First-principles data

Si, Zn_Si-C_Si associate, charge 0, spin 1, about C3v symmetry, nucleus: Si with 4 Si at 2.35 to 2.37 Å, 2.35 Å from the atom with the most spin, mean of 3 alike by PBEsol on HSE06 geometries -> local spin population from Voronoi analysis 0.012 electrons
4H-SiC, V_Si-Mg_Si associate, 4H polytype, charge +1, spin 3/2, on the quasi-cubic site of Si and the quasi-cubic site of Si, about C1 symmetry, nucleus: Si with 4 C at 1.86 to 1.88 Å, 1.86 Å from the atom with the most spin by PBEsol on HSE06 geometries (remark: a state with opposed spins is lower; the ground state is unsure) -> local spin population from Voronoi analysis 0.019 electrons
beta-Si3N4 (P63/m), Al on Si's site next to interstitial H, charge -1, spin 1/2, about Cs symmetry, nucleus: Si with 4 N at 1.73 to 1.74 Å, 2.71 Å from the atom with the most spin by r2SCAN on HSE06 geometries (remark: this charge is never the stable one) -> local spin population from Voronoi analysis -0.001 electrons
α-quartz SiO2, Sn_Si-B_Si associate, charge 0, spin 1/2, about C1 symmetry, nucleus: Si with 4 O at 1.61 to 1.63 Å, 3.86 Å from the atom with the most spin by HSE -> local spin population from Voronoi analysis 0.000 electrons
m-HfO2, V_O-Y_Hf associate, charge 0, spin 1/2, on the O site with 3 Hf at a mean 2.08 Å, about C1 symmetry, nucleus: Hf with 6 O at 2.04 to 2.23 Å, 3.45 Å from the atom with the most spin by DD-PBE0 on HSE06 geometries -> local spin population from Voronoi analysis 0.206 electrons